CaMgSi2O6 (amorphous), reaction Ca-O + H2O → Ca-OH + H-O of one molecule with one Ca-O bond, at one 2.45 Å bond picked for a low transition state and for a low product, with the attacked Ca bonded to 5 O, and the leaving O to 1 Si, 1 Mg and 1 Ca at angles of 98° and 137° to the bond, at the transition state by r2SCAN+rVV10 (remark: a learned potential made the glass; other bonds change too) -> Bader charge of the attacked Ca 1.62 e, Bader charge of the leaving O -1.53 e, Bader charge of the molecule's O -1.42 e, Bader charge of the transferred H 0.64 e